We ran PBE0@PBE on the (001) face of monoclinic aluminium tantalate (AlTaO4) (C2/m, #12) (18.6 Å thick film) and found that its theoretical lowest direct bandgap is 6.511 eV.
When the (110) face of CaF2-type nickel disilicide (5.8 Å thick film) is calculated with SevenNet-0 (machine-learned potential), the γ_surf is 0.87 J/m2.
When a neutral N vacancy (site 3 of 4) in InGaAl2N4 (Pm) (32-atom cell) is calculated with PBEsol (remark: doubtful: the moment doesn't fit the electron count, so bands are partly filled on this k-mesh), the net spin magnetisation per cell is 0.818 μB and the max. atomic spin moment m_s is 0.136 μB.
We ran PBEsol on the (100) surface of HfIrSi2 (Pmn21) (8.1 Å film) (remark: doubtful: it includes the strain energy of another functional's geometry) and found that its γ_surf is 1.71 J/m2.
We ran PBE on monoclinic ScBiSb2Se3Te3 (Pm, #6) and found that its E_f is -0.52 eV atom⁻¹.
When the (010) face of monoclinic Cs2KRbS6 (Cm, #8) (11.4 Å thick film) is calculated with HSE06@PBE, the theoretical VBM–CBM gap is 2.53 eV.
We ran PBEsol on a neutral carbon antisite on the silicon site in trigonal TiSiC2 (P3m1, #156) (36 atoms per supercell, pure elements as reference) and found that its formation energy is 4.55 eV.
When monoclinic As4P3Br3 (Cm, #8) is calculated with PBE+D3(BJ), the lowest zone-center optical phonon frequency (negative if imaginary) is 31.96 cm^-1.
When In2AlGaMg2O8 (Pm) is calculated with SevenNet-0 (machine-learned potential), the E_f is -2.24 eV atom⁻¹.
When orthorhombic HfZr2TiO8 (Amm2, #38) is calculated with PBE (remark: doubtful: it includes the strain energy of another functional's geometry), the HfZr3O8–HfTi3O8 mixing energy (Amm2 endmembers as reference) is 35.94 meV per atom.
Experimentally, AlN (wurtzite, P63mc) has an electron affinity of 1.9 eV (298 K). When the (110) surface of AlN (F-43m) (6.2 Å film) is calculated with PBEsol, the electron affinity is 3.22 eV.
When the (11-20) face of trigonal ordered In0.5Al0.5N (P3m1, #156) (8.3 Å thick film) is calculated with r2SCAN, the electron affinity is 4.26 eV.